Computed values

formula, symmetry, functional, shortest Ti–Bi bond length [Å], shortest Hf–Bi bond length [Å]
Hf₃TiBi₄, "Pmmn, no. 59", r²SCAN+rVV10, 2.94, 2.98